- a-Al2O3 functionalized with OH at 7.2 groups/nm², Pt atom (in a molecule with no bond to the surface; bonded to 8 C) of intact adsorbed Pt(MeCp)Me3, 0.90 nm⁻² coverage: PBEsol ΔSCF on r2SCAN+rVV10 geometries (remark: not checked against measurements; one small patch, and a learned potential made the glass; the surface is metastable, as it has a lower form; less sure for a transition metal in a compound) core-level Pt 4f7/2 binding-energy shift (relative to Pt bonded to 8 C in gaseous Pt(MeCp)Me3) -0.66 eV